Calculated properties

We ran r2SCAN+U on AgFeCr2O8 in No. 164 and found that its electric field gradient Vzz at Ag is -6.63 ×10²¹ V/m², its silver electric field gradient (EFG) asymmetry parameter is 0.00, its electric field gradient Vzz at Fe is -0.36 ×10²¹ V/m², its iron electric field gradient (EFG) asymmetry parameter is 0.00, its electric field gradient Vzz at Cr is -0.139 ×10²¹ V/m² and its chromium electric field gradient (EFG) asymmetry parameter is 0.00.